Simulation summary

single Mo adatom on bare CoSi2(111), ending in a Si-Co-Si trilayer, non-reacted adsorption configuration by r2SCAN+rVV10 (remark: this method missed its lab check) => adatom binding energy Eb, free-atom reference (positive = bound) 6.01 eV
Bi on graphene (one adsorbed atom), non-reacted adsorption configuration by r2SCAN+rVV10 (remark: this method missed its lab check) => adatom binding energy Eb, free-atom reference (positive = bound) 0.18 eV
individual Ni atom on the (110) surface of Ta, non-reacted adsorption configuration by RPBE (remark: the same calculation in r2SCAN+rVV10 missed its lab check) => adatom binding energy Eb, free-atom reference (positive = bound) 4.54 eV
single Cu atom adsorbed on the bare Ta-terminated θ-TaN(0001) surface, non-reacted adsorption configuration by DFT-PBEsol (remark: the same calculation in r2SCAN+rVV10 missed its lab check) => adatom binding energy Eb, free-atom reference (positive = bound) 4.09 eV
Ir adatom on bare RuAl(110), non-reacted adsorption configuration by DFT-PBEsol (remark: the same calculation in r2SCAN+rVV10 missed its lab check) => adatom binding energy Eb, free-atom reference (positive = bound) 6.89 eV
a single In adatom on Cu(111), unreacted with the surface by RPBE (remark: the same calculation in r2SCAN+rVV10 missed its lab check) => adatom binding energy Eb, free-atom reference (positive = bound) 2.17 eV
Pd/α-Al₂O₃(0001) (single adatom, clean surface), non-reacted adsorption configuration by rev-vdW-DF2 (remark: the same calculation in r2SCAN+rVV10 missed its lab check) => adatom binding energy Eb, free-atom reference (positive = bound) 1.61 eV
single Mo adatom on Si(111), with one CH3 on each top Si atom, non-reacted adsorption configuration by HSE06+D3(BJ)//r2SCAN+rVV10 (remark: the same calculation in r2SCAN+rVV10 missed its lab check; an atom lies within the surface) => adatom binding energy Eb, free-atom reference (positive = bound) 1.97 eV
Pd adatom on bare GaN(101̄0), non-reacted adsorption configuration by rev-vdW-DF2 (remark: the same calculation in r2SCAN+rVV10 missed its lab check) => adatom binding energy Eb, free-atom reference (positive = bound) 2.71 eV
lone indium adatom on the bare (1̄11) facet of monoclinic-phase HfO₂, non-reacted adsorption configuration by DFT-PBEsol (remark: the same calculation in r2SCAN+rVV10 missed its lab check) => adatom binding energy Eb, free-atom reference (positive = bound) 1.42 eV
Rh adatom on bare MgO(100), non-reacted adsorption configuration by DFT-PBEsol (remark: the same calculation in r2SCAN+rVV10 missed its lab check) => adatom binding energy Eb, free-atom reference (positive = bound) 1.97 eV
lone Ni adatom on pristine Ge(100) (asymmetric dimers, p(2×2) periodicity), reactive adsorption included by HSE06+D3(BJ)//r2SCAN+rVV10 (remark: the same calculation in r2SCAN+rVV10 missed its lab check; an atom lies within the surface; it reacts with the surface, and a lower structure may well be missing) => adatom binding energy Eb, free-atom reference (positive = bound) 2.74 eV
Ir adatom on bare InP(110), reactive adsorption included by DFT-PBEsol (remark: the same calculation in r2SCAN+rVV10 missed its lab check; an atom lies within the surface; it reacts with the surface, and a lower structure may well be missing) => adatom binding energy Eb, free-atom reference (positive = bound) 6.26 eV
individual Rh atom on the (111) surface of Al, reactive adsorption included by RPBE (remark: the same calculation in r2SCAN+rVV10 missed its lab check; it reacts with the surface, and a lower structure may well be missing) => adatom binding energy Eb, free-atom reference (positive = bound) 5.20 eV
individual Ti atom on the (0001) surface of Co, non-reacted adsorption configuration by r2SCAN+rVV10 (remark: this method missed its lab check) => adatom binding energy Eb, free-atom reference (positive = bound) 4.98 eV
single Rh adatom on α-cristobalite SiO2(101) with 4.9 Si-H per nm², reactive adsorption included by rev-vdW-DF2 (remark: the same calculation in r2SCAN+rVV10 missed its lab check; it reacts with the surface, and a lower structure may well be missing) => adatom binding energy Eb, free-atom reference (positive = bound) 2.78 eV